r2SCAN meta-GGA run on C3Ta2Zr (P-3m1, trigonal) finished: electron-phonon resistivity at 300 K = 20.9 μΩ-cm